Simulation summary

When Ca5Pd2Sb in I4/mcm, No. 140 is calculated with r2SCAN, the 4d orbital population per Pd atom (occupied states) is 9.7, the occupied Pd 4d band center relative to the Fermi level is -2.96 eV, the 5s orbital population per Sb atom (occupied states) is 1.8, the occupied Sb 5s band center relative to the Fermi level is -9.48 eV, the 5p orbital population per Sb atom (occupied states) is 4.9 and the occupied Sb 5p band center relative to the Fermi level is -2.64 eV.